Simulation summary

We ran LDA on As4O2SeS3 in P1 (remark: doubtful: it includes the strain energy of another functional's geometry) and found that its excess enthalpy over a mechanical mixture of P1 As2OS2 and P1 As2OSe2 is 6.279 meV atom⁻¹.